Formula  Symmetry  System  Functional  Remark  Result  lab value
ordered Ge0.375Si0.625  Cmm2, #35  +0.8% uniaxial deformation along [010]  PBE0@PBE  -  calculated lowest direct bandgap 1.504 eV  -
TaV2N3  I4/mmm, #139  -  PBEsol  -  formation enthalpy -1.2 eV/atom  -
TiSi2GeO8  P-1, #2  -  PBEsol  doubtful  conduction-band effective mass 1.96 m_0  -
strontium aluminum tantalate  P4/mmm, #123  ε = +1% along [100], all other strain components zero  HSE06@PBE  -  calculated electronic band gap 3.0 eV  -
bcc tungsten  -  -  r2SCAN  -  incompressibility 321 GPa  bulk modulus 311 GPa (293 K)
tetragonal barium titanate  -  -  PBEsol  doubtful  harmonic average of the effective mass of holes over crystal directions 1.172 m_0  -
Ag2SnBr6  Fm-3m, #225  -  PBEsol  -  conduction-band effective mass 0.46 m_0  -
Ta2Ru2CN3  C2/m, #12  -  MACE-MPA-0 (machine-learned potential)  doubtful: it relaxed to a cell whose proportions differ from the given one's by over 8%  formation enthalpy -0.2 eV/atom  -
BaSrZrTiO6  P4/n  -  SevenNet-0+D3(BJ) (machine-learned potential)  -  formation enthalpy -3.3 eV/atom  -
ScGaSi2O7  C2, #5  -  PBE  -  formation enthalpy -2.7 eV/atom  -
AgTe  F-43m, #216  -  PBEsol  doubtful: it includes the strain energy of another functional's geometry  relative total energy (Pnma phase taken as zero) 137.2 meV atom⁻¹  -
La2RuAlO6  Fm-3m, #225  -  MACE-MPA-0 (machine-learned potential)  -  incompressibility 192 GPa  -